Calculated properties

Q: What does SevenNet-l3i5 (machine-learned potential) give for hexagonal RuCo7 (P-6m2)?
A: The lowest optical-branch frequency at the BZ center (negative for an imaginary mode) is 76.86 cm^-1.

Task: estimate the MACE-MPA-0 (machine-learned potential) result for cubic BaLa2O4 (Fd-3m).
Answer: volume per atom 21.0 Å³/atom

Q: What does DFT (PBEsol) give for orthorhombic Cs3RbPd2H4 (Amm2)?
A: The volume per atom is 25.0 Å³/atom.

Q: What does r2SCAN meta-GGA give for trigonal Nb2Au4Cd3 (P-3m1)?
A: The compression modulus is 132 GPa.

Task: estimate the DFT (PBEsol) result for PbZn3Se3Te (Imm2).
Answer: harmonic mean of the directional hole effective masses 0.603 mₑ

Task: estimate the r2SCANh result for triclinic MgLiCuSnSTe3 (P1).
Answer: computed VBM–CBM gap 1.42 eV

Task: estimate the rVV10 result for Ru2Co2Cu (I4mm) (remark: doubtful: it includes the strain energy of another functional's geometry).
Answer: heat of formation 0.24 eV per atom

Q: What does SevenNet-l3i5 (machine-learned potential) give for tetragonal FeCo4Ga5 (P4/mmm)?
A: The heat of formation is -0.27 eV per atom.